Calculated properties

crystal; space group; functional; result
PdCo3; P-6m2; SCAN; mean atomic volume 11.8 Å³ per atom
PtCu4; R-3m; rSCAN; DOS within ~0.2 eV of E_F 0.322 states/eV per atom